[DFT-r2SCAN] α-GaN, fluorine in an interstitial position neighboring a calcium dopant on a gallium site, charge -2, Cs symmetry, local vibrational mode: the 5th highest of 8 found about its light atoms, mostly of atoms other than the defect's F, in a phonon gap (remark: its lab check passed, but had no case like this; further local modes may be missing): harmonic ¹⁴N → ¹⁵N isotope shift for an N atom 2.40 Å from the defect F atom = -5.4 cm⁻¹